Simulation summary

NH2NH on Rh(111) in the presence of preadsorbed Cp (1.3 × 10¹⁴ cm⁻²), 1.57 nm² cell / RPBE//rev-vdW-DF2 (remark: the same calculation in rev-vdW-DF2 missed its lab check on clean surfaces; the clean surface's cell may differ in width) / adsorption energy relative to that on the clean surface (positive = destabilized): 0.27 eV
interstitial H near the interface of SiO2 on the polar faces of Al0.25Ga0.75N, 2.6 Å into the Al0.25Ga0.75N from interface 2, the N face, (000-1), of Al0.25Ga0.75N against SiO2, bonded to 1 N at charge +1, bonded to 3 Al at charge -1 / DFT-HSE06 (remark: one site in one model; the H stays a proton, with its electrons on the stack's own atoms; this method missed its lab check) / a_iso (69Ga, atom with the most spin, q = 0): 1786.2 MHz
an adlayer of Al(CH3) on Al/Cu-terminated θ-CuAl2(101), 1.41 nm² cell / rev-vdW-DF2 (remark: not checked against measurements) / average formation energy per adsorbate at a coverage of 10.7 nm⁻², relative to bulk Al and gas-phase CH4 and H2: 0.46 eV
amorphous Al2O3 with 7.2 OH per nm², O atom (bonded to C and Si; one of 2 alike) of intact adsorbed (3-aminopropyl)triethoxysilane, coverage 0.45 per nm² / r²SCAN ΔSCF on r²SCAN+rVV10 geometries (remark: not checked against measurements; one small patch, and a learned potential made the glass; the surface is metastable, as it has a lower form) / core-level O 1s binding-energy shift (relative to O bonded to C and Si in gaseous APTES): 0.00 eV / initial-state part of the O 1s shift (relative to O bonded to C and Si in gaseous APTES): 0.69 eV / final-state (screening) part of the O 1s shift (relative to O bonded to C and Si in gaseous APTES): -0.69 eV
CuCl(110), reaction Cu* + Cl* + HI(g) → Cu vacancy + CuI(g) + HCl(g) at a top Cu atom (originally bonded to 3 Cl), 1.60 nm² cell / rev-vdW-DF2//r²SCAN+rVV10 (remark: r2SCAN+rVV10 missed its lab check on which materials etch; the whole slab distorted, so it may not be the real surface) / overall energy of reaction per atom etched: 2.14 eV
TiN(111), with a full layer of NH in the places of the next N, B atom (in BCl2; bonded to 2 Cl, and to N of the surface) of the adsorbed product of the step N-H* + BCl3 → N-BCl2* + HCl, coverage 1.08 per nm² / RPBE ΔSCF on r²SCAN+rVV10 geometries (remark: its lab check passed, but had no case like this; an idealized termination; the product may have lower forms) / B 1s binding energy (referenced to the Fermi level, calibrated to one measured line): 191.54 eV
O dangling bond (backed by one Al and one H) with added H near the interface of amorphous Al2O3 on monolayer WSe2, 0.8 Å into the amorphous Al2O3 from interface 2 / r²SCAN+rVV10 (remark: one site in one model; this method missed its lab check) / d(O-H), q = 0: 0.973 angstrom / harmonic ν(O-H) at charge state 0: 3524 cm⁻¹ / anharmonic ν(O-H), q = 0: 3271 cm⁻¹ / O-D stretch frequency in the harmonic approximation, charge state 0: 2566 cm⁻¹ / O-D local vibrational mode (LVM) frequency with anharmonic correction, charge state 0: 2432 cm⁻¹
OH/H2O-terminated GaN(0001) (3:1, one ligand on every top Ga) after HCl adsorption at 3.8 nm⁻², 1.05 nm² cell / r²SCAN+rVV10 (remark: a rebuilt layer, which a real surface needn't reach; the polar slab has an unscreened field; the starting surface has a lower form) / mean Bader charge of surface N bonded to 1 added H, after modification: -1.50 e
the reaction HCHO* → CH2* + O* on Mo(110) precovered with 2.3 (EtCp) per nm², 1.75 nm² cell / rev-vdW-DF2 (remark: this method missed its lab check on clean surfaces' barriers; any barrier to entering the layer is left out) / transition-state energy referenced to the vapour-phase reactant: -1.88 eV
alpha-quartz SiO2, interstitial K atom paired with Si-site Al, charge 0, C1 symmetry, atom: the defect's Al, with 4 O as neighbours / RPBE at r²SCAN's lattice / Einstein frequency along the stiffest axis (all other atoms fixed): 625 cm⁻¹
monoclinic ZrO2 (P21/c), Ta on Zr's site, charge 0, spin 1/2, about C1 symmetry, nucleus: Ta with 7 O at 2.01 to 2.23 Å, part of the defect and with the most spin / PBEsol on HSE06 geometries (remark: transition-metal guests' couplings missed their lab check; the orbital term is left out, and may be large; the isotropic part lacks core polarization) / ¹⁸¹Ta anisotropic hyperfine parameter b (A∥ = a + 2b): 56.3 MHz
third transition state, F⁻(aq) cleavage of Si-O in SiF3-OSi(OH)3 (cluster model of SiO2), 2 further explicit waters, etchant at 1 mol/L, associative path; at this point: 2 H transfers / ωB97M-V/SMD//B3LYP-D4 / WBI of the Si–O bond to the leaving group: 0.42 / IAO atomic charge at the Si centre: 1.96 e / IAO atomic charge on the departing O atom: -0.96 e
sodium-doped ZnSe (F-43m) with a dopant concentration of 6.9×10²⁰ atoms/cm³ (3.12% of the zinc replaced), periodic array of neutral dopants, at the undoped r2SCAN lattice, no spin-orbit coupling / TASK on r²SCAN geometries (remark: not checked against measurements) / free-hole count per dopant: 1
Nb-substituted 2H-MoS2 (P63/mmc, 3.12% of Mo replaced, N_Nb = 5.8×10²⁰ cm⁻³), bulk layered crystal, periodic array of neutral dopants, at the undoped r2SCAN+rVV10 lattice, no spin-orbit coupling / TASK on r²SCAN+rVV10 geometries (remark: the same calculation in HSE06 missed its lab check) / optical m* (undoped host, RBA, same hole density p): 0.811 m₀ / unscreened Drude plasma frequency of the pure host with equivalent rigid-band hole doping: 0.990 eV
amorphous In-Ga-O with In:Ga = 2:1, Ga atom (bonded to 5 O at 1.86 to 2.08 Å) (the higher in coupling of 2 such), defect-free, quenched sample 4 / LAK on r²SCAN geometries (remark: such values missed their lab check; a learned potential made the glass) / ⁷¹Ga quadrupolar coupling constant C_Q: -24.3 MHz
gaseous Ir(NH2NH)Cl2 / ωB97M-V//ωB97X-D3(BJ) (remark: strong spin-orbit coupling is left out) / relative energy of the triplet state (singlet taken as zero): 28.4 kJ mol⁻¹
BAs (F-43m) with Se on 3.12% of the As sites (1.1×10²¹ cm⁻³), periodic array of neutral dopants, at the undoped r2SCAN lattice, no spin-orbit coupling / HSE06 on r²SCAN geometries (remark: not checked against measurements) / doping-induced valence band edge shift (aligned at the host cores): -0.069 eV / VBM spectral weight: 99 % / projection of the VBM state onto Se: 1.4 % / CBM shift upon doping, with host-core alignment: -0.106 eV / fraction of spectral weight preserved at the conduction band edge: 97 % / percentage contribution of selenium to the conduction band minimum (CBM): 4.3 %
zinc-blende AlAs (F-43m), As-site O paired with As-site C, charge 0, atom: Al with 1 C at 1.94 Å and 2 As at 2.45 Å, 1.9 Å from the defect / PBEsol ΔSCF on r²SCAN geometries (remark: such values missed their lab check, which had only other elements; one k-point can split like atoms by about 0.3 eV) / Al 2p core-electron binding energy shift (ΔCEBE) relative to the pristine lattice: 0.48 eV
N on C's site with added H near the interface of nitrided SiO2 on the polar faces of 4H-SiC, 1.4 Å into the 4H-SiC from interface 1, the Si face, (0001), of 4H-SiC against nitrided SiO2 / DFT-r2SCAN (remark: one site in one model; not checked against measurements) / energy gain on capture of a free H atom (positive if bound) without change of the charge state 0: 2.26 eV / energy gain on capture of a free H atom (positive if bound) without change of the charge state -1: 2.05 eV / binding energy relative to an isolated H atom with the Fermi level at the conduction band minimum of 4H-SiC (positive = bound): 1.99 eV
dissociation of adsorbed SiHCl3 into SiCl3* and H* on Si-terminated TaSi2(10-12) bearing 3.9 N(CH3)2 per nm², 1.53 nm² cell / r²SCAN+rVV10//rev-vdW-DF2 (remark: the same calculation in rev-vdW-DF2 missed its lab check on clean surfaces' barriers; the barrier may be too low, as DFT didn't follow the whole path) / barrier height from the adsorbed reactant to the transition state: 1.33 eV / transition-state energy referenced to the vapour-phase reactant: 0.98 eV
regular near-interface Ge–Ge bond in GeO2/Ge(001) model 2, 0.0 Å into the Ge from interface 1, total charge 0, reaction: Ge-Ge + HF → Ge-F + H-Ge / HISS + transition-state theory with a kT/h prefactor (remark: one path at one site in one model; may include a change elsewhere in the stack; the products have a lower arrangement; not checked against measurements) / decadic logarithm of the ZPVE-corrected rate constant of the reverse reaction in s⁻¹ at 125 °C: -2.4 / decadic logarithm of the ZPVE-corrected rate constant of the reverse reaction in s⁻¹ at 400 °C: 4.1
beta-Si3N4 (P63/m), C on Si's site next to Mg on Si's site, charge -1, spin 1/2, about C1 symmetry, nucleus: Si with 4 N at 1.70 to 1.75 Å, 1.7 Å from the atom with the most spin / r²SCAN on HSE06 geometries / Voronoi atomic spin population ρ: 0.007 electrons
amorphous In-Zn-O with In:Zn = 1:1, O atom (bonded to 2 In and 2 Zn; 2.89 Å from the defect) at an O vacancy (charge 0; the missing O was bonded to 1 In and 2 Zn; nearest metals Zn at 1.4 Å, Zn at 1.7 Å, In at 1.9 Å, Zn at 3.4 Å and Zn at 3.5 Å) / DFT-r2SCAN (remark: not checked against measurements; a learned potential made the glass; with the core hole its sign may differ) / initial-state O 1s core-level shift (CLS) from the mean O binding energy in the defect-free film: 0.25 eV / initial-state contribution to the O 1s binding energy shift, referenced to the same atom with no defect present: 0.06 eV
Sr-substituted polar orthorhombic Hf0.5Zr0.5O2 with Sr on 6.25% of cation sites and 3.12% of the O sites vacant to compensate it, clamped to the polar phase's (111) plane at -2% biaxial strain, in its own lowest orientation, one quasi-random Hf15Zr15Sr2O62 cell / r²SCAN+rVV10 (remark: not checked against measurements) / pseudocubic lattice parameter, shortest axis: 5.021 angstrom / second-longest pseudocubic lattice parameter: 5.091 angstrom / largest pseudocubic lattice parameter: 5.234 angstrom